Computed values

B2 Er1 Ir3 (P6/mmm, No. 191) / r2SCAN meta-GGA / bulk modulus 269 GPa
Cd3 O2 S1 (Cmc2₁, No. 36) / HSE06 hybrid DFT / magnetic moment 0.00 μB per atom
Si2 Ta1 Ti2 (P4/mbm, No. 127), (2 1 1) slab / r2SCAN meta-GGA / r2SCAN molecular adsorption energy of H₂O -1.29 eV
Mg2 S3 Zn1 (Cc, No. 9) / r2SCAN meta-GGA / mass per unit volume 2.69 g/cc / formation energy with respect to competing phases 31 meV atom⁻¹ / cohesive energy per atom 3.71 eV/atom
skutterudite LaRu₄As₁₂ / r2SCAN meta-GGA / heat of formation -0.56 eV/atom
WC-type HfS (P-6m2, No. 187) / r2SCAN meta-GGA / mean atomic volume 17.1 Å3/atom
La1 P2 Pd4 (P4₂/mnm, No. 136) / r2SCAN meta-GGA / mass per unit volume 8.88 g/cc / formation energy with respect to competing phases 56 meV atom⁻¹ / cohesive energy per atom 4.77 eV/atom / DOS(EF) 0.81 per eV per atom
Nb3 O24 P6 W1 (R3, No. 146) / r2SCAN meta-GGA / maximum local magnetic moment 1.04 Bohr magnetons / saturation magnetisation μ_0M_s 0.07 T / min(E_non-FM) − EFM 23 meV per magnetic atom
Ag1 Al1 Cd2 Te4 (I-42m, No. 121), (1 0 2) slab, slab: large / the study of adsorption in HSE06+D4 (starting from r2SCAN+rVV10's structures) / energy of adsorption of CO from the D4-corrected HSE06 hybrid functional -0.65 eV
Bi17 Lu1 O36 Sc6 (P1, No. 1) / r2SCANh / heat of formation -1.95 eV/atom
B1 Ir2 (P6₃/mmc, No. 194) / r2SCAN meta-GGA / mean atomic volume 11.8 Å3/atom
Bi1 O3 Y1 (R3c, No. 161), interstitial Cl / the study of a defect (r2SCAN, against HSE06's band edges) / energy of formation of the defect with the Fermi energy at the gap centre, in the growth limit that favours it 2.71 eV / formation energy of interstitial Cl at mid-gap, referenced to elemental Cl 0.58 eV
KTP-type AgTiO(PO₄) / r2SCAN meta-GGA / mean atomic volume 12.9 Å3/atom
Gd2 Pd1 Sb4 (P-4m2, No. 115) / r2SCAN meta-GGA / maximum local magnetic moment 7.11 Bohr magnetons / saturation magnetisation μ_0M_s 0.00 T / absolute spin polarisation at the Fermi level 0.00 % / min(E_non-FM) − EFM -14 meV per magnetic atom
Pd2 Pt8 Zn1 (C2/m, No. 12) / r2SCAN meta-GGA / heat of formation -0.16 eV/atom
In2HfO5 (Pnma) / r2SCAN meta-GGA / mass per unit volume 7.91 g/cc / formation energy with respect to competing phases 109 meV atom⁻¹ / cohesive energy per atom 5.64 eV/atom